crystal & space group & case & method & result \\
\hline
TaSn$_2$ & P6$_4$22 & - & PET-OMAD-S (machine-learned potential) & Debye temperature (elastic) 302.9 K \\
Co$_3$PdPt$_2$ & Amm2 & - & hybrid DFT (HSE06) & net spin moment 1.3 μB per atom \\
antifluorite Mg$_2$C & - & +1% uniaxial strain along [111] & SCAN+rVV10 & volume 13 Å³/atom \\
Nb2 S1 Se1 Te2 & #156 & (0001) plane strained biaxially by +0.5% & HISS+SOC & calculated E$_g$ 0.0 eV \\